Calculated properties

montebrasite (LiHAlPO5), neutral aluminum vacancy (V_{Al}) (site 1 of 2), 36-atom cell | r²SCAN+rVV10 (remark: doubtful: differences from other cells or methods may come from unequal k-meshes, smearings or other settings) | maximum site-projected spin moment 0.371 μ_B